First-principles data

HSE06 hybrid DFT run on ZnWO4 (010) surface [C2/c], outermost layer 2 O, subsurface Zn, from the bulk band edges finished: electron affinity χ = 4.0 eV
r2SCAN meta-GGA run on PdGe2 [Fm-3m], (110) surface, ending in PdGe2 over PdGe2 finished: surface energy γ = 0.8 J/m2
r2SCAN+rVV10 with HSE06 band edges run on ZnIn2TeSe3 [P1], Ho on In's site, site 1a at 0.26 0.77 0.51 finished: unpaired electron count excluding 4f shells at charge +1 = 1, unpaired electron count excluding 4f shells at charge 0 = 0.00
r2SCAN with HSE06 band edges run on ternary skutterudite Rh2Ge3Se3 [R-3], I on Se's site, site 18f at 0.02 0.19 0.33, in the growth that favours it most finished: charge-state +1 formation energy (EF at the VB maximum) = 1.66 eV, charge-state 0 formation energy (EF at the VB maximum) = 2.60 eV
r2SCAN meta-GGA run on RbSO2F (001) surface [P21/m], outermost layer F, subsurface S finished: surface energy γ = 0.1 J/m2
r2SCAN meta-GGA run on EuCuIn4 (001) surface [Cmcm], outermost layer half a plane of In, subsurface In and EuCuIn finished: surface energy γ = 0.9 J/m2
r2SCAN+rVV10 run on ordered ZnTe0.25Se0.75 [P-43m], Va_Se^{×} center, under selenium-rich conditions finished: E_f = 3.7 eV
r2SCAN+rVV10 with HSE06 band edges run on Ag2Al2Te3Se [C2], H_i center, optimal growth conditions for forming the defect finished: charge-state +1 formation energy (EF at the VB maximum) = 0.97 eV, charge-state -1 formation energy (EF at the VB maximum) = 2.59 eV
r2SCAN+U run on trirutile Ta2VO6 finished: theoretical energy band gap = 0.8 eV
r2SCAN meta-GGA run on PdSn3 (110) surface [Cmce], outermost layer 2 Sn, subsurface Pd finished: surface energy γ = 0.6 J/m2
r2SCAN with HSE06 band edges run on wurtzite-stannite Cu2MgSiSe4, Al_Mg center finished: ZPL energy for hole capture by the 0 charge state = 1.86 eV, dFC (hole capture, initial charge state 0) = 0.21 eV, avg. phonon energy (h⁺ capture at q = 0) = 28 meV, Huang–Rhys factor (lower bound) for hole capture in the 0 charge state = 7.5, classical barrier ΔEb for non-radiative hole capture in the 0 charge state = 3.17 eV, photoluminescence peak energy for radiative recombination of a valence-band hole with the defect in charge state 0 = 1.65 eV
r2SCAN+rVV10 run on GeP [R-3m] finished: heat of formation = 0.0 eV/atom; vs experiment: GeP (C2/m): formation enthalpy -21 kJ/mol (298.15 K)